Simulation summary

MnTh2N4 (space group I4/mmm) / DFT-r2SCAN / Mn spin moment magnitude (with SOC) 2.28 μB
MgZn2Mn3O8 (space group P1) / r²SCAN+U / ΔE_hull 98 meV/atom / ρ 5.11 g/cm3
Ca4Pd2Ga3 (space group C2/m) / DFT-r2SCAN / color coordinate L* 84 / CIE a* -2 / CIELAB yellow-blue coordinate b* 10 / colour coordinate C* (CIELAB) 10
Y2Mg3Ru2 (space group C2/m) / DFT-r2SCAN / stiffness coefficient c11 92.6 GPa / stiffness coefficient c12 51.8 GPa / stiffness coefficient c13 53.8 GPa / stiffness coefficient c22 107 GPa / stiffness coefficient c23 51.3 GPa / stiffness coefficient c33 77.5 GPa